[DFT-r2SCAN] ordered Sr0.5Ca0.5Cd2Sb2 (C2/m), (010) facet, t_film = 4.7 Å: ionisation energy = 4.70 eV
[DFT (LDA)] 6H-ZnS, (10-10) facet, t_film = 11.1 Å: ionisation energy = 5.29 eV; vs experiment: ZnS (phase not stated): ionisation energy 7.5 eV (photothreshold)
[DFT-PBE] GaAlPSb (R3m), (11-20) surface, 4.1 Å film: ionisation energy = 5.24 eV
[SCAN] GaAl4P4As (R3m), (11-20) surface, 3.9 Å film: ionisation energy = 6.16 eV
[DFT (LDA)] wurtzite SiC, (10-10) facet, H-passivated thin film, t = 13.4 Å: ionisation energy = 4.89 eV
[DFT-PBEsol] CdZn2S2Se (I-4m2), (100) facet, t_film = 5.9 Å: ionisation energy = 5.71 eV
[DFT-PBE] K2NaCl3 (I4/mmm), (110) facet, t_film = 6.2 Å: ionisation energy = 6.30 eV
[HSEsol] Al3NPAs (P3m1), (11-20) facet, t_film = 3.7 Å: ionisation energy = 6.06 eV
[HSE06+D3(BJ)-ATM] chalcopyrite AgGaS2 (I-42d), (110) surface, 6.1 Å film: ionisation energy = 6.70 eV
[DFT-PBEsol] HfSiO4 (Cmmm), (010) facet, t_film = 9.8 Å: ionisation energy = 6.83 eV
[LAK] ordered Ga1.5Al1.5As1.5Sb0.5Bi (Cm), (010) facet, t_film = 19.2 Å: ionisation energy = 4.34 eV
[vdW-DF2] GeSb2Te4 (R3m), atomically thin sheet, number of layers: 2 (remark: doubtful): ionisation energy = 4.24 eV
[PBE+D3] Cd2SnO4 (Pbam), (010) facet, t_film = 5.1 Å: ionisation energy = 5.62 eV
[DFT-r2SCAN] SiO2, (0001) surface slab, ~7 Å thick, outermost O replaced by S: ionisation energy = 7.45 eV
[DFT-PBEsol] ordered AlAs0.25Sb0.75 (R3m), (11-20) facet, t_film = 6.4 Å: ionisation energy = 4.94 eV
[vdW-DF2] ordered Sn0.5Ge0.5O2 (Cmmm), (010) facet, t_film = 6.6 Å: ionisation energy = 7.86 eV
[DFT-PBEsol] Si, (001) facet, H-passivated thin film, t = 10.9 Å: ionisation energy = 4.99 eV
[PBE0@PBE] vacancy-ordered double perovskite Rb2SnCl6, (111) facet, t_film = 11.7 Å: ionisation energy = 8.29 eV
[DFT-r2SCAN] monoclinic Ba2BiTaO6, (010) facet, t_film = 6.1 Å: ionisation energy = 5.49 eV
[DFT-PBEsol] ordered Cd0.5Zn0.5S0.5Se0.5 (R3m), (11-20) facet, t_film = 6.1 Å: ionisation energy = 5.79 eV
[DFT-PBE] BiTaTe4 (Pmn21), (100) surface, 3.9 Å film: ionisation energy = 5.44 eV
[DFT-PBEsol] ordered YGa0.5In0.5N2 (R-3m), (11-20) facet, t_film = 5.0 Å: ionisation energy = 3.51 eV
[PBE+D3(BJ)] CuPt-ordered Ga0.5Al0.5As, (11-20) facet, t_film = 10.0 Å: ionisation energy = 5.12 eV
[PBEsol+D3] zinc blende BP (F-43m), (110) facet, t_film = 9.6 Å: ionisation energy = 5.57 eV